First-principles data

gaseous O2⁻, doublet, anion of: oxygen; ωB97X-D3(BJ); O-O distance 1.326 Å